DFT results

tetragonal GaAlCu2Y (I4mm) (at 20 GPa) was studied in r2SCAN, where its density of states within about 0.2 eV of the Fermi energy equals 0.444 states/eV per atom.